First-principles data

When the (001) surface of CaMgSi in Pnma (ending in Ca over Si, from the bulk band edges) is calculated with HSE, the ionization energy is 2.49 eV.
We ran r²SCAN on the (101) surface of TiSn2O6 in P42/mnm (ending in O over Ti, from the bulk band edges) and found that its ionization energy is 7.79 eV.
We ran r²SCAN on the CuP2 (100) surface in P2_1/c (Cu termination above P, from the bulk band edges) and found that its ionization energy is 4.23 eV.
When the (001) surface of Bi2OS2 in P4/nmm (ending in S over Bi, from the bulk band edges) is calculated with HSE, the ionization energy is 5.42 eV.